First-principles data

1. rutile-type MgH2, +1% strain applied along the [110] axis: AM05 calculated band-gap energy 3.50 eV
2. wurtzite BP, P = 2 GPa: HSE06@PBE calculated band-gap energy 1.61 eV; vs expt.: BP (zinc blende, F-43m) at ambient pressure: band gap = 2.0 eV
3. half-Heusler LiMgAs, P = 10 GPa: DFT (PBEsol) calculated band-gap energy 1.08 eV
4. sudburyite (PdSb) (space group P63/mmc), +3% biaxial strain in the (0001) plane, other dimensions held: DFT (PBEsol) calculated band-gap energy 0.00 eV; vs expt.: unstrained PdSb (B8_1, P63/mmc): band gap = 0 eV (a metal, no gap)
5. RbN3 (rubidium nitride) (space group P4/mmm), +3% (100) biaxial strain, out-of-plane dimension fixed: DFT (r2SCAN) calculated band-gap energy 4.16 eV
6. intermetallic TaCoNiAl (space group P4mm): DFT (r2SCAN) calculated band-gap energy 0.00 eV
7. CdP2O6 (space group P-31m): WC calculated band-gap energy 4.10 eV
8. C15 HfZn2 (space group Fd-3m), +0.8% (001) biaxial strain: DFT (PBE) calculated band-gap energy 0.00 eV; vs expt.: unstrained HfZn2 (cubic Laves, MgCu2 type, Fd-3m): band gap = 0 eV (a metal, no gap)